{"compound": "Ga4NP3", "space_group": "Pmm2", "method": "HSEsol", "computed smallest valence-to-conduction band gap at the same k-point [eV]": 0.659}
{"compound": "tetragonal AgHfPd2", "space_group": "P4/mmm", "method": "DFT-PBEsol", "bulk modulus B0 [GPa]": 167}
{"compound": "rhombohedral Mg3AlGaO6", "space_group": "R3m", "method": "DFT (r2SCAN)", "V/N [A^3/atom]": 10.8}
{"compound": "orthorhombic Y4AsBiSb2", "space_group": "Cmmm", "system": "ε_biax = -3.6% in the (001) plane, all other strains zero", "method": "DFT-PBEsol", "remark": "without LO-TO splitting", "maximum zone-center phonon frequency (no LO-TO splitting) [1/cm]": 226}